DFT results

According to r²SCAN+rVV10 with HSE06 band edges, the zinc-blende ZnTe (110)/orthorhombic Ta3N5 (001) heterojunction has a valence offset (film less substrate) of 0.254 eV and a conduction offset (film less substrate) of 0.0525 eV.
According to r²SCAN+rVV10, the cubic TiIr3 (110)/orthorhombic Sb2S3 (100) interface, coincidence cell 2 (remark: this method failed a lab check: work of separation) has a work of separation of 2.57 J/m².
According to r²SCAN+rVV10 with HSE06 band edges, the monoclinic Y2SiO5 (11-1)/tetragonal SrS2 (100) heterojunction has a valence offset (film less substrate) of -3.06 eV and a conduction offset (film less substrate) of 1.13 eV.
At the r²SCAN level, hexagonal ZrO in P-62m, no. 189 shows a density of 6.92 g/cm³, an energy above competing phases of -42 meV/atom, a cohesive energy of 7.17 eV/atom and a states at Fermi level of 0.02 per eV per atom.
According to r²SCAN+rVV10, the cubic CaTe (100)/monoclinic HfZrO4 (001) [ferroelectric hafnia (100)] interface has a work of separation of 0.644 J/m², a shortest distance across of 2.35 Å and an interface dipole of -0.321 eV.
According to r²SCAN+rVV10, Im-3m Li(110) on Cmcm SrSn(001), fit 3 has a work of separation of 1.10 J/m², a shortest distance across of 2.74 Å and a contact potential of -0.0462 eV.
At the r²SCAN+rVV10 level, the fcc Pt (110)/tetragonal TaTe4 (110) interface shows a work of separation of 1.99 J/m², a shortest distance across of 2.50 Å and a contact potential of 1.59 eV.
At the r²SCAN+rVV10 with HSE06 band edges level, the C-type Pr2O3 (110)/cubic GaP (110) heterojunction (remark: 4f levels left out) shows a valence offset (film less substrate) of -2.60 eV and a conduction offset (film less substrate) of 0.232 eV.